RPBE gives Ge-I (001) (slab thickness 13.0 Å, H-passivated) an ionization energy of 4.57 eV.
r2SCAN+rVV10 predicts that the (100) surface of In3P2Sb (space group Imm2) (8.7 Å film) has an ionization energy of 5.23 eV.
r2SCAN+D3(BJ) predicts that CdHgSTe (11-20) (space group P3m1) (4.4 Å thick film) has an ionization energy of 5.77 eV.
HSE06@PBE predicts that a two-dimensional structure of In<sub>2</sub>SeS (space group P-3m1) (2 layers thick) has an ionization energy of 6.21 eV.
PBE+D3(BJ) predicts that neutral Bi<sub>Sb</sub> in a sheet of SnBiSbTe<sub>4</sub> (28-atom host supercell) has an ionization energy of 4.92 eV.
HSE03 gives a sheet of CrPS4 (space group C2/m) (1 layer) (remark: doubtful: the run may have ended in a false, metastable or unconverged electronic or spin state) an ionization energy of 6.48 eV.
HSE06 hybrid DFT gives MnSeO<sub>3</sub> (100) (space group Pnma) (6.0 Å thick film) (remark: not the ground state) an ionization energy of 6.93 eV.
DFT-LDA predicts that Te<sub>8</sub>Se (100) (space group C2) (3.7 Å thick film) has an ionization energy of 5.18 eV.
optB88-vdW predicts that a two-dimensional structure of Sn<sub>3</sub>S<sub>2</sub>Se<sub>4</sub> (space group Cm) (2 layers thick) (remark: doubtful) has an ionization energy of 6.10 eV.
Experimentally, MgO (Fm-3m) has an ionisation energy of 6.7 eV (MIES). DFT-LDA gives MgO (110) (space group Fm-3m) (11.9 Å thick film) an ionization energy of 4.97 eV.
DFT (PBEsol) predicts that the (11-20) surface of SrSnMoO6 (space group P312) (10.7 Å film) has an ionization energy of 6.94 eV.
DFT (PBEsol) gives chalcopyrite MgSiN<sub>2</sub> (110) (14.7 Å thick film) an ionization energy of 5.37 eV.
DFT-LDA predicts that SnSiO<sub>4</sub> (100) (space group Pmn2<sub>1</sub>) (4.4 Å thick film) has an ionization energy of 7.24 eV.
DFT (PBE) gives a two-dimensional structure of Sc<sub>3</sub>Sb<sub>3</sub>SeS<sub>2</sub>Te<sub>6</sub> (remark: doubtful) an ionization energy of 3.48 eV.
HSE06@PBE predicts that Ge<sub>3</sub>Si (010) (space group Imm2) (slab thickness 13.1 Å, H-passivated) has an ionization energy of 4.52 eV.
DFT (PBEsol) gives the (010) surface of Pb2SnSe2Te (space group Imm2) (9.3 Å film) an ionization energy of 4.28 eV.
DFT (PBEsol) gives a thin (11-20)-oriented layer of GeTe (about 10 Å thick, with tin in place of the outermost germanium) an ionization energy of 4.22 eV.
DFT (PBE) gives GeSi<sub>3</sub>C<sub>3</sub>Sn (11-20) (space group P3m1) (6.7 Å thick film) an ionization energy of 4.44 eV.
r2SCAN meta-GGA gives a (100) film of ZnO (about 11 Å thick, with Mg for the outermost Zn) an ionization energy of 5.26 eV.
DFT (PBE) gives the (11-20) surface of ferroelectric LiNbO3 (space group R3c) (7.8 Å film) an ionization energy of 7.19 eV.
DFT-LDA predicts that a two-dimensional structure of GaS has an ionization energy of 6.31 eV.
DFT (PBE) gives Mg<sub>4</sub>SiGe (101) (space group P4/mmm) (7.2 Å thick film) an ionization energy of 3.41 eV.
PW91 gives Pb<sub>2</sub>SSe (110) (space group P4/mmm) (6.0 Å thick film) an ionization energy of 4.35 eV.
PBE+D3(BJ) predicts that a two-dimensional structure of AuAlSe<sub>2</sub> (space group Pmn2<sub>1</sub>) (4 layers thick) has an ionization energy of 4.75 eV.